First-principles data

Crystal  Symmetry  experiment  Functional  Result
Ag2GeS3  Cmc21  density = 4.828 g/cm³ (orthorhombic, calculated from lattice parameters, X-ray)  DFT (r2SCAN)  density 4.76 g/cm³; energy above competing phases 0 meV/atom; cohesive energy 3.38 eV/atom
Pm2LaSi4  Immm  -  DFT (r2SCAN)  density 5.66 g/cm³; energy above competing phases -24 meV/atom; states at Fermi level 0.36 per eV per atom
WMgO4  Cmmm  WMgO4 (P2/c): density = 6.89 g/cm³  DFT (r2SCAN)  density 6.81 g/cm³; cohesive energy 6.01 eV/atom
orthorhombic CaCl2  Pnnm  density = 2.15 g/cm³ (given as specific gravity), cohesive energy = 1217.4 kJ/mol (298 K, standard enthalpy of atomisation)  DFT (r2SCAN)  density 2.19 g/cm³; cohesive energy 4.30 eV/atom